Computed values

- triclinic TiCu<sub>2</sub>BaS<sub>3</sub>Se (space group No. 1): DFT-PBEsol formation enthalpy -1.11 eV per atom
- tetragonal Zr<sub>2</sub>AgZn intermetallic (space group No. 123): TPSS formation enthalpy -0.15 eV per atom